Calculated properties

Q: What does MS0 give for tetragonal Ga3BP4 in P-4m2, no. 115?
A: The electron effective mass is 0.39 electron masses.

Task: estimate the r²SCAN result for orthorhombic Na4Cu2PSb in Amm2, no. 38.
Answer: electron effective mass 0.27 electron masses